Computed values

a search for surface states (r²SCAN) run on AgIn2SbTe2 (I-4m2) (remark: a narrow gap among heavy atoms, without spin-orbit coupling) finished: calculated reach of empty surface states into the gap = 0.00 eV, calculated reach of filled surface states into the gap = 0.00 eV, calculated part of the gap that surface states fill = 0.00 eV
r2SCAN run on MnSiO3 (C2/c), (010) slab finished: surface energy = 0.9 J/m²